Sr2CuCl6 (P21/c) | r2SCAN+U+rVV10 | Cu local moment: 0.60 Bohr magnetons
NaPuW2O8 (I-4) | r2SCAN | Pu local moment: 4.46 Bohr magnetons
Tl3TiCl6 (P21/c) | r2SCAN+U+rVV10 | Ti local moment: 0.83 Bohr magnetons
AgMn2Se4 (P2/m) | r2SCAN | Ag local moment: -0.06 Bohr magnetons